Computed values

Crystal  Space group  Case  Functional  Remark  Result
WO3  P21/c  interstitial Mn  r²SCAN with HSE06 band edges  a lower state may be missing; a charge may not be stable  zero-phonon transition energy for hole capture by the q = +3 defect 1.77 eV; relaxation energy E_rel (hole capture, initial charge +3) 1.43 eV; average phonon energy for hole capture in charge state +3 41 meV; Huang–Rhys factor S (lower bound, hole capture, q = +3) 34.7; classical activation energy for non-radiative capture of a hole by the defect with charge +3 0.02 eV
a-GaZnO (Ga:Zn = 5:1)  -  Ga atom (neighbours O at 1.87, 1.88, 1.90, 1.95 and 2.18 Å; nearest metal Ga at 2.91 Å; 6.79 Å from the defect) at an O vacancy (charge +1; the missing O was bonded to 4 Ga; nearest metals Ga at 1.8 Å, Ga at 2.0 Å, Ga at 2.2 Å, Ga at 2.4 Å and Ga at 3.0 Å)  LAK on r²SCAN geometries  not checked against measurements; a learned potential made the glass; the isotropic part lacks core polarization; this form is never the stable one in HSE06  isotropic ⁶⁹Ga hyperfine interaction A_iso 102 MHz; smallest-magnitude ⁶⁹Ga A-tensor principal value 99.0 MHz; principal ⁶⁹Ga HFCC (middle in magnitude) 99.0 MHz; ⁶⁹Ga hyperfine coupling Azz (largest-magnitude principal value) 108 MHz
amorphous Si2N2O with 1.7 NH2, 3.4 OH and 3.4 NH per nm²  -  C atom (bonded to 2 H and 2 C; one of 2 alike) of intact adsorbed butanal, coverage 0.85 per nm²  r²SCAN ΔSCF on r²SCAN+rVV10 geometries  not checked against measurements; one small patch, and a learned potential made the glass; the surface is metastable, as it has a lower form  core-level C 1s binding-energy shift (relative to C bonded to 2 H and 2 C in gaseous butanal, a mean over 2 such atoms) -0.92 eV; initial-state part of the C 1s shift (relative to C bonded to 2 H and 2 C in gaseous butanal, a mean over 2 such atoms) -0.03 eV; final-state (screening) part of the C 1s shift (relative to C bonded to 2 H and 2 C in gaseous butanal, a mean over 2 such atoms) -0.89 eV
OH-terminated α-cristobalite SiO2(101) with 4.9 OH nm⁻² as single silanols  -  reaction O-Pd(acac)* + H2 → O-PdH* + Hacac (co-reactant's ligand exchange; following O-H* + Pd(acac)2 → O-Pd(acac)* + Hacac; the grafted Pd is bonded to one O and one OH of the surface), 1.63 nm² cell  HSE06-D3(BJ)//r²SCAN+rVV10  -  calculated E_LUMO − E_HOMO of the thin slab before the step (surface states counted) 4.13 eV; slab HOMO energy vs. vacuum before reaction -6.68 eV; E_LUMO of the slab vs. vacuum (before the step) -2.55 eV; calculated E_gap (thin slab, incl. surface states, TS) 2.78 eV; calculated post-reaction bandgap of the thin slab with surface states included and any volatile product desorbed 4.54 eV; post-reaction HOMO level of the slab relative to E_vac (any gaseous by-product removed) -7.00 eV
HfZrO4  Pc  Si on Hf's site next to interstitial O, polar orthorhombic phase, Hf and Zr in alternate (001) planes, charge -2, at a 3-fold site of O, C1 symmetry  RPBE at r²SCAN's lattice  -  average Si–O bond length over 4 bonds to the defect Si 1.695 Å
bare β-Ga2O3(010)  -  O atom (bonded to H and C, and to Ga of the surface; donating an H bond to O) of intact adsorbed MeOH, coverage 0.73 per nm²  r²SCAN on r²SCAN+rVV10 geometries  the surface is metastable, as it has a lower form  O Bader charge (ground state) -1.23 e; Bader charge on O in the core-hole state, including the charge of the hole -0.74 e; extra electrons in the adsorbate's Bader volumes with the core hole relative to the ground state (overestimate of charge transfer) 0.24
β-Si3N4  -  C-Hf pair (C_Si–Hf_Si), charge -2, atom: N with 1 C at 1.31 Å, 1 Si at 1.74 Å and 1 Hf at 2.11 Å, 1.3 Å from the defect  HSE06 ΔSCF on r²SCAN geometries  such values missed their lab check  nitrogen 1s core-electron binding energy minus its value at the same site in the defect-free lattice -0.46 eV; N 1s core-level binding energy shift relative to the average over N sites in the perfect crystal -0.77 eV
reaction TiCpCl3* → Ti(cyclo[CCHCHCHCH])Cl3* + H* on Al-terminated Al3Ti(110) precovered with 2.9 CH3CH(CH2)CH3 per nm²  -  1.4 nm² cell  optB88-vdW//rev-vdW-DF2  the same calculation in rev-vdW-DF2 missed its lab check on clean surfaces' barriers; the layer rearranges into a higher form than its reference, and a lower one may exist; the search may have missed a lower arrangement of the layer; any barrier to entering the layer is left out  apparent activation barrier, referenced to the gas-phase reactant 0.12 eV
acac dissociation from adsorbed Ir(acac)(CO)2 into Ir(CO)2* + acac* on H-precovered Ir(211) (5.5 H/nm²)  -  1.82 nm² cell, acac: acetylacetonate  RPBE//rev-vdW-DF2  -  apparent activation barrier, referenced to the gas-phase reactant -0.28 eV; transition-state destabilisation relative to the clean surface, both energies referenced to the gas (positive = less stable) 1.77 eV
SiH3SiH2 adsorbed on Si-terminated C54-TiSi2(111) precovered with 1.7 C6H6 per nm²  -  1.82 nm² cell  RPBE//rev-vdW-DF2  the same calculation in rev-vdW-DF2 missed its lab check on clean surfaces; the clean surface's cell may differ in width  adsorption energy difference from the bare surface (positive if weaker) 0.18 eV
bare w-ZnO(10-10)  -  ordered monolayer of the sulfonic acid C10H5F17O3S (R-SO3H → RSO3* + H*, R = 1H,1H,2H,2H-perfluorodecyl, H* on a surface anion), 2.39 molecules per nm², 2 per cell  r²SCAN+rVV10 on rev-vdW-DF2 geometries  not checked against measurements  energy change per molecule on reaction of the gas with the uncoated surface (negative if energy is released) -3.75 eV
amorphous HfSiO4  -  reaction Si-O + HBr → Si-Br + H-O of one molecule with one Si-O bond, at one 1.6 Å bond picked for a low transition state and for a low product, with the attacked Si bonded to 4 O, and the leaving O to 2 Si at an angle of 130° to the bond  r²SCAN+rVV10  not checked against measurements; a learned potential made the glass; other bonds change too; the search is unsure in glasses with a metal  energy of the unreacted molecule adjacent to the bond vs. the isolated molecule and guest-free glass 0.28 eV
ordered Mg0.5Zn0.5O  No. 26  substitutional P on the O site (P_O), an ordered alloy, on the 2a site with 2 Mg + 2 Zn neighbours at a mean 1.98 Å  DD-RSH-CAM  an unsure finite-size correction; the host's gap may be too wide; this method missed its lab check  transition level ε(7+/5+) measured from the VBM 1.64 eV; transition level ε(7+/5+) measured down from the CBM 4.09 eV
monolayer MoS2 with Cl substituting for S at 2.9 per nm²  -  recoil ejection of MoCl2 from the surface, kick along the outward normal to the group MoCl2 as a whole with ligands that it shared with its neighbours, which has 4 Mo-S and 4 Cl-Mo bonds to the surface and whose Mo lies 1.90 Å below the highest atom, 1.40 nm² cell at 0 K  r2SCAN  -  mean length of its Mo-S bonds to the surface before the kick 2.38 Å; mean length of its Cl-Mo bonds to the surface before the kick 2.55 Å; average intra-group Mo-Cl bond length before the kick 2.62 Å; Σq_Bader of the group before the kick 0.05 e; QTAIM charge of the kicked Mo atom prior to the kick 1.08 e; average QTAIM charge of the Mo atoms directly bonded to it before the impulse 1.10 e
Ru  No. 194  cleavage along a (0001) plane doped with Mn at Ru sites, 3.95 Mn per nm² or 1 per 4 primitive cells of the plane, neutral cell, cut between atomic planes 2.13 Å apart  r2SCAN  not checked against measurements; r2SCAN probably overstates the clean faces' magnetism  change in unrelaxed cleavage energy per Mn atom with respect to the pristine crystal -0.62 eV; maximum traction under rigid separation 36.7 GPa; relative change in cohesive strength (peak traction) vs. the pure crystal -7.5 %
surface step NH3* + Br* → NH2* + HBr* on the Al-terminated (110) surface of D0_23 ZrAl3  -  -  r²SCAN+rVV10//rev-vdW-DF2  the same calculation in rev-vdW-DF2 missed its lab check  reaction barrier referenced to the separately adsorbed reactants 1.72 eV